DFT results

crystal & case & functional & remark & result \\
\hline
Ge–Ge bond rupture on H₂O attack in aqueous medium (germanium represented by the cluster Ge(GeH₃)(OH)F–GeH₃) & 3 additional explicit water molecules, pure water, associative mechanism & ωB97M-V/SMD//B3LYP-D4 & this method missed its lab check; ωB97M-V's barriers for Ge and SiGe are far above those from measured etch rates & in vacuo electronic energy contribution to the free energy of activation at 25 °C 108.5 kJ mol⁻¹; implicit-solvent correction to the activation free energy at 25 °C -18.3 kJ mol⁻¹; ΔZPVE term in ΔG‡ (25 °C) 0.8 kJ mol⁻¹; thermal enthalpy term ΔH‡_therm of the Gibbs energy of activation at 25 °C -2.5 kJ mol⁻¹; ΔG‡ − ΔH‡ at 25 °C (entropic term, −TΔS‡) 49.5 kJ mol⁻¹ \\
the aqueous cleavage of the Si-O bond of Si(CH3)2-O in the ring Si(CH3)2O(SiH2O)2 (a cluster model of a low-k organosilicate) by H3PO4 & 3 further explicit waters, etchant at 1 mol/L, direct path with no adduct & ωB97M-V/SMD//B3LYP-D4 & this method missed its lab check & in vacuo electronic energy contribution to the free energy of activation at 25 °C -12.7 kJ mol⁻¹; implicit-solvent correction to the activation free energy at 25 °C 50.4 kJ mol⁻¹; ΔZPVE term in ΔG‡ (25 °C) 1.0 kJ mol⁻¹; thermal enthalpy term ΔH‡_therm of the Gibbs energy of activation at 25 °C -2.1 kJ mol⁻¹; ΔG‡ − ΔH‡ at 25 °C (entropic term, −TΔS‡) 62.0 kJ mol⁻¹ \\
Br₂-induced oxidation in water of the Al–P linkage in an Al(OH)₂(H₂O)–PH₂ cluster representing AlP & 3 more waters included explicitly, 1 mol dm⁻³ etchant, oxidation proceeds stepwise & ωB97M-V/SMD//B3LYP-D4 & this method missed its lab check; rough, as its top isn't a saddle; the metal has fewer neighbors than in many solids, so may react far more easily than its film; the metal may hold too few waters; ωB97M-V's barriers on metals are below measured ones & in vacuo electronic energy contribution to the free energy of activation at 25 °C -147.3 kJ mol⁻¹; implicit-solvent correction to the activation free energy at 25 °C 83.8 kJ mol⁻¹; ΔZPVE term in ΔG‡ (25 °C) 9.8 kJ mol⁻¹; thermal enthalpy term ΔH‡_therm of the Gibbs energy of activation at 25 °C -2.3 kJ mol⁻¹; ΔG‡ − ΔH‡ at 25 °C (entropic term, −TΔS‡) 60.3 kJ mol⁻¹ \\
OH⁻-induced splitting of ScF₂(H₂O)-NHSc(OH)₂(H₂O) (ScN model cluster) at its Sc–N bond under aqueous conditions & 3 extra explicit H2O, [etchant] = 1 M, hydrolysis pathway & ωB97M-V/SMD//B3LYP-D4 & this method missed its lab check; the metal has fewer neighbors than in many solids, so may react far more easily than its film; the metal may hold too few waters; ωB97M-V's barriers on metals are below measured ones; forms with a further bridge, which can be much lower, were left out & in vacuo electronic energy contribution to the free energy of activation at 25 °C 96.1 kJ mol⁻¹; implicit-solvent correction to the activation free energy at 25 °C -42.0 kJ mol⁻¹; ΔZPVE term in ΔG‡ (25 °C) -8.5 kJ mol⁻¹; thermal enthalpy term ΔH‡_therm of the Gibbs energy of activation at 25 °C 1.8 kJ mol⁻¹; ΔG‡ − ΔH‡ at 25 °C (entropic term, −TΔS‡) -2.2 kJ mol⁻¹ \\
Ga–Sb bond cleavage in Ga(OH)₂(H₂O)-SbH₂ (a cluster model of GaSb) by HBr in aqueous solution & explicit solvation by 3 extra waters, 1 molar etchant in preassociated form, bond from metal to entering group formed first & ωB97M-V/SMD//B3LYP-D4 & this method missed its lab check; the metal has fewer neighbors than in many solids, so may react far more easily than its film; the metal may hold too few waters; ωB97M-V's barriers on metals are below measured ones & in vacuo electronic energy contribution to the free energy of activation at 25 °C 141.8 kJ mol⁻¹; implicit-solvent correction to the activation free energy at 25 °C -27.5 kJ mol⁻¹; ΔZPVE term in ΔG‡ (25 °C) -12.5 kJ mol⁻¹; thermal enthalpy term ΔH‡_therm of the Gibbs energy of activation at 25 °C -3.1 kJ mol⁻¹; ΔG‡ − ΔH‡ at 25 °C (entropic term, −TΔS‡) 8.3 kJ mol⁻¹ \\
the aqueous oxidation of the Ga-As bond of GaCl2(H2O)-AsH2 (a cluster model of GaAs) by Br2 & 3 further explicit waters, etchant at 1 mol/L, multistep oxidation & ωB97M-V/SMD//B3LYP-D4 & this method missed its lab check; the metal has fewer neighbors than in many solids, so may react far more easily than its film; the metal may hold too few waters; ωB97M-V's barriers on metals are below measured ones & in vacuo electronic energy contribution to the free energy of activation at 25 °C -116.8 kJ mol⁻¹; implicit-solvent correction to the activation free energy at 25 °C 70.3 kJ mol⁻¹; ΔZPVE term in ΔG‡ (25 °C) 2.6 kJ mol⁻¹; thermal enthalpy term ΔH‡_therm of the Gibbs energy of activation at 25 °C 1.4 kJ mol⁻¹; ΔG‡ − ΔH‡ at 25 °C (entropic term, −TΔS‡) 52.0 kJ mol⁻¹ \\
aqueous-phase reaction of HF, with H₃O⁺, on Ge(OH)₃-F that breaks its Ge-F bond & explicit solvation by 3 extra waters, 1 molar etchant in preassociated form, associative channel & ωB97M-V/SMD//B3LYP-D4 & this method missed its lab check & in vacuo electronic energy contribution to the free energy of activation at 25 °C 39.8 kJ mol⁻¹; implicit-solvent correction to the activation free energy at 25 °C 2.1 kJ mol⁻¹; ΔZPVE term in ΔG‡ (25 °C) -8.0 kJ mol⁻¹; thermal enthalpy term ΔH‡_therm of the Gibbs energy of activation at 25 °C -1.7 kJ mol⁻¹; ΔG‡ − ΔH‡ at 25 °C (entropic term, −TΔS‡) 3.6 kJ mol⁻¹ \\
the aqueous cleavage of the In-O bond of In(OH)2(H2O)-OSi(OH)3 (a cluster model of a silicate of In) by F⁻ & 3 further explicit waters, etchant at 1 mol/L, a path on which the metal first binds the new group & ωB97M-V/SMD//B3LYP-D4 & this method missed its lab check; the metal has fewer neighbors than in many solids, so may react far more easily than its film; the metal may hold too few waters; ωB97M-V's barriers on metals are below measured ones; forms with a further bridge, which can be much lower, were left out & in vacuo electronic energy contribution to the free energy of activation at 25 °C 82.7 kJ mol⁻¹; implicit-solvent correction to the activation free energy at 25 °C -31.7 kJ mol⁻¹; ΔZPVE term in ΔG‡ (25 °C) -23.7 kJ mol⁻¹ \\
Si–N bond cleavage in Si(CH₃)₂(NH₂)-NHSiH₃ (SiCN cluster model) by HF with H₃PO₄ in aqueous solution & explicit solvation by 3 extra waters, 1 molar etchant in preassociated form, associative channel & ωB97M-V/SMD//B3LYP-D4 & this method missed its lab check; ωB97M-V's Si-N barriers are far below those from measured etch rates & in vacuo electronic energy contribution to the free energy of activation at 25 °C 135.3 kJ mol⁻¹; implicit-solvent correction to the activation free energy at 25 °C -107.4 kJ mol⁻¹; ΔZPVE term in ΔG‡ (25 °C) -0.8 kJ mol⁻¹; thermal enthalpy term ΔH‡_therm of the Gibbs energy of activation at 25 °C -2.4 kJ mol⁻¹; ΔG‡ − ΔH‡ at 25 °C (entropic term, −TΔS‡) 4.6 kJ mol⁻¹ \\